{"compound": "Al24SnGe4TcO48", "space_group": "C2", "method": "r²SCAN", "atomic volume [Å³ per atom]": 10.1}
{"compound": "NaGdZn6V16O48", "space_group": "P1", "method": "r²SCAN", "atomic volume [Å³ per atom]": 11.3}
{"compound": "MgAlSbSe", "space_group": "R3m", "method": "r²SCAN+rVV10", "atomic volume [Å³ per atom]": 27.9}
{"compound": "TiAgB", "space_group": "P-3m1", "method": "r²SCAN", "atomic volume [Å³ per atom]": 13.1}